{"formula": "tetragonal Pd2RhV2", "sg": "I4/mmm", "xc": "r2SCAN+SOC", "remark": "doubtful: it includes the strain energy of another functional's geometry", "heat of formation [eV per atom]": -0.33}
{"formula": "tetragonal Ni2Si3V", "sg": "P-4m2", "case": "neutral C_i, 24-atom cell, from the pure elements", "xc": "LDA", "remark": "doubtful: it includes the strain energy of another functional's geometry", "ΔEf [eV]": 1.40}
{"formula": "orthorhombic As3Ga5InP3", "sg": "Pmm2", "case": "Ge_As (site 1 of 2), 1 in 6", "xc": "PBEsol", "substitution energy E_sub [eV]": 1.19}
{"formula": "tetragonal AgBa2O6Sb", "sg": "I4/m", "case": "(100) surface, 8.4 Å film", "xc": "HSE03", "remark": "doubtful: it includes the strain energy of another functional's geometry", "surface formation energy [J m⁻²]": 0.95}